In experiments on O2Si (cristobalite), the formation enthalpy is -909.5 kJ/mol, or -3.142 eV/atom (298 K). When O2Si (C2221, No. 20) is calculated with r²SCAN, the ΔHf is -3.0 eV/atom. We ran r2SCAN+U on Ba2HfMnO6 (Fm-3m, No. 225) and found that its ΔHf is -3.1 eV/atom. When LaLiSn2 (Cmcm, No. 63) is calculated with r²SCAN, the ΔHf is -0.7 eV/atom. We ran r2SCAN+U on Mg3NpO6 (R-3, No. 148) and found that its ΔHf is -3.0 eV/atom. When Mn6TiV5 (Cmmm, No. 65) is calculated with r²SCAN, the ΔHf is -0.2 eV/atom. We ran r2SCAN+U on Cr2F9KPb (Pnma, No. 62) and found that its ΔHf is -3.0 eV/atom. We ran r²SCAN on SnTa3V8 (P3m1, No. 156) and found that its ΔHf is -0.1 eV/atom. We ran r²SCAN on HoCuSb2 (P4/nmm) and found that its ΔHf is -0.7 eV/atom. We ran r²SCAN on AgNiSc2 (Fm-3m, No. 225) and found that its ΔHf is -0.3 eV/atom. We ran r²SCAN on La3NbO4S3 (Pna21, No. 33) and found that its ΔHf is -3.0 eV/atom. When Ga2Mg4Zn (R-3m, No. 166) is calculated with r²SCAN, the ΔHf is -0.1 eV/atom. We ran r2SCAN+U on NiO4Rh (I41md, No. 109) and found that its ΔHf is -0.9 eV/atom. When Cs4Hg2PbSn (Amm2, No. 38) is calculated with r²SCAN, the ΔHf is -0.3 eV/atom. We ran r²SCAN on Ag8Al (I4/mmm, No. 139) and found that its ΔHf is 0.0 eV/atom. When AlCu2Y (R-3m, No. 166) is calculated with r²SCAN, the ΔHf is -0.4 eV/atom. When AuGaPd2 (P4/mmm, No. 123) is calculated with r²SCAN, the ΔHf is -0.4 eV/atom.